The band of the Al-O stretch of O bonded to two Al and Ru (mixed with the Ru-O stretch of O bonded to two Al and Ru; one mode per cell) at the reacting site after the step O-H* + RuCp2 → O-Ru(C5H5)* + CpH on hydroxylated alpha-Al<sub>2</sub>O<sub>3</sub> (0001) carrying 15.3 × 10¹⁴ bridging OH/cm² (1.4 nm² cell) was studied in r²SCAN+rVV10 (remark: such values missed their lab check in r2SCAN+rVV10; the product may have lower forms), where its wave number (harmonic) equals 774 1/cm and its vibrational wavenumber in the harmonic approximation with hydrogen exchanged for deuterium equals 784 1/cm.
A gain peak (mostly the umbrella of CH3 bonded to Si) in the infrared difference spectrum (after less before, reacting groups only, field normal to the surface, 20 cm-1 line width) of the step Hf-O-H* + SiMe3(NMe2) → Hf-O-SiMe3* + HNMe2 (earlier: HfCl4 binds at O-H and loses Cl as HCl, then H2O replaces the grafted group's Cl with OH, releasing HCl (three times)) on α-cristobalite SiO<sub>2</sub>(101) surface with 4.9 single silanol groups per nm² (1.6 nm² cell) was studied in r²SCAN+rVV10 (remark: such values missed their lab check in r2SCAN+rVV10; the product may have lower forms), where its wave number (harmonic) equals 1264 1/cm.
Interstitial F next to interstitial F in wurtzite GaN in P63mc (charge -2, Cs symmetry, local vibrational mode: the 3rd highest of 3 found about its light atoms, shared by the defect's F and F, in a phonon gap) was studied in PBEsol at r²SCAN's lattice (remark: its lab check passed, but had no case like this), where its harmonic vibrational frequency (72-site supercell, single k-point) equals 347 1/cm.
An Al vacancy defect next to a N substitutional on O in rhombohedral perovskite LAO (charge +1, C1 symmetry, local vibrational mode: the highest of 2, mainly a stretch of O-N) was studied in r2SCAN (remark: its lab check passed, but had no case like this), where its wave number within the harmonic approximation equals 1102 1/cm, its harmonic frequency ω with nitrogen-15 substituted for the defect's nitrogen-14 atom equals 1081 1/cm and its ¹⁸O-labelled mode wavenumber in the harmonic approximation (label replacing one ¹⁶O at 1.34 Å from the N of the defect) equals 1081 1/cm.
Within PBEsol at r²SCAN's lattice, Al on Si's site next to interstitial O in 4H-SiC in P63mc (4H polytype, charge +1, Cs symmetry, local vibrational mode: the highest of 4, mainly a stretch of C-O) is found to have a wave number within the harmonic approximation of 1246 1/cm.
The band of the antisymmetric Rh-C stretch of C bonded to O and three Rh (mixed with the skeletal bend at C bonded to O and three Rh; skeletal bend at Rh bonded to C and 9 Rh; 2 modes per cell) at the reacting site after the step CoCp(CO)2 → Co(C5H5)(CO)* + CO* on adsorbate-free Rh(111) (1.0 nm² cell) was studied in PBEsol (remark: such values missed their lab check in r2SCAN+rVV10; the product may have lower forms), where its intensity-weighted ⟨ν̃_harm⟩ equals 334 1/cm.
Within RPBE at r²SCAN's lattice, W on Hf's site next to interstitial H in monoclinic HfO2 in P21/c (charge 0, C1 symmetry, local vibrational mode: the highest of 3, mainly a stretch of W-H) is found to have a wave number within the harmonic approximation of 2088 1/cm.
The band of the bend of SiH bonded to three Si (8 modes per cell) beside the reacting site before the step SiCl4(g) → SiCl3* + Cl* (at two bonded surface atoms (bare Si and bare Si)) on otherwise H-covered Si(110) (1.3 nm² cell) was studied in PBEsol, where its intensity-weighted ⟨ν̃_harm⟩ equals 589 1/cm.
Interstitial H next to a N vacancy defect in w-aluminum nitride (charge -2, Cs symmetry, local vibrational mode: the 3rd highest of 3) was studied in r2SCAN, where its wave number within the harmonic approximation equals 1173 1/cm.
Interstitial H next to an Al substitutional on Sc in cubic scandia (charge +1, C1 symmetry, local vibrational mode: the 3rd highest of 3, a bend or wag of H across its bond to O) was studied in HSE06 at r²SCAN's lattice, where its wave number within the harmonic approximation equals 888 1/cm.
Within HSE06 at r²SCAN's lattice, interstitial H next to interstitial H in zinc-blende cadmium telluride in F-43m, no. 216 (charge 0, D2d symmetry, local vibrational mode: the 3rd highest of 5, mainly a rattling of the whole H2 molecule) is found to have a harmonic vibrational frequency (64-site supercell, single k-point) of 429 1/cm.
Within HSE06 at r²SCAN's lattice, an In vacancy defect next to a N substitutional on O in bixbyite indium(III) oxide in Ia-3, no. 206 (charge 0, C1 symmetry, local vibrational mode: the highest of 2, mainly a stretch of O-N) (remark: its lab check passed, but had no case like this) is found to have a wave number within the harmonic approximation of 1555 1/cm.
The band of the Si-C stretch of CH3 bonded to Si (one mode per cell) at the reacting site after the step SiMe3(NMe2) → SiMe3* + NMe2* on adsorbate-free W(110) (1.1 nm² cell) was studied in PBEsol (remark: such values missed their lab check in r2SCAN+rVV10; the product may have lower forms), where its wave number (harmonic) equals 643 1/cm.
The band of the in-plane vibration of H bonded to three Ru (the higher in wavenumber of 2 such; one mode per cell) at the reacting site after the step RuCp2 → C10H9Ru* + H* (RuCp2 dissociates at a C-H bond of a ring) on p(2×2)-O on Ru(0001) at a quarter monolayer in hcp hollows (1.0 nm² cell) was studied in rev-vdW-DF2 (remark: such values missed their lab check in r2SCAN+rVV10; the product may have lower forms), where its wave number (harmonic) equals 886 1/cm.
Within PBEsol at r²SCAN's lattice, an O vacancy defect next to an Al substitutional on La in hexagonal lanthana in P-3m1, no. 164 (charge +2, at a 6-fold site of O, 4-fold site of O and a 4-fold site of O, C1 symmetry, local vibrational mode: the highest of 4) (remark: its lab check passed, but had no case like this) is found to have a wave number within the harmonic approximation of 638 1/cm.
The band of the Mo-Cl stretch of Cl bonded to Mo (one mode per cell) at the reacting site after the step MoO2Cl2 → MoO2Cl* + Cl* on clean GaAs(110) slab (1.4 nm² cell) was studied in PBEsol (remark: the product may have lower forms), where its wave number (harmonic) equals 445 1/cm.
Within PBEsol, the band of the symmetric N-H stretch of weakly hydrogen-bonded NH2 bonded to Si (one mode per cell) at the reacting site before the step N-H* + SiCl4 → N-SiCl3* + HCl on (0001) face of beta-Si<sub>3</sub>N<sub>4</sub> carrying 6.0 NH<sub>2</sub> sites and 6.0 NH sites per nm² (1.5 nm² cell) (remark: such values missed their lab check in r2SCAN+rVV10) is found to have a wave number (harmonic) of 3367 1/cm.
The band of the O-H stretch of hydrogen-bonded OH bonded to Si (one mode per cell) at the reacting site after the step O-SiH3* + H2O → O-SiH2(OH)* + H2 (earlier: SiH3(NiPr2) binds at O-H and loses NiPr2 as HNiPr2) on InGaZnO<sub>4</sub> (amorphous, surface OH: 6.9 nm⁻²) (1.2 nm² cell) was studied in PBEsol (remark: such values missed their lab check in r2SCAN+rVV10; one small patch, and a learned potential made the glass; the product may have lower forms), where its wave number (harmonic) equals 2715 1/cm.